DFT results

formula	method	remark	energy of the substitutional Zr above the most stable state of Zr there [eV]	energy of the pair of substitutional Zr and a vacancy on Ir sites above the most stable state of Zr there [eV]
volume diffusion of zirconium in iridium	DFT-r2SCAN	this method missed its lab check	0.00	1.48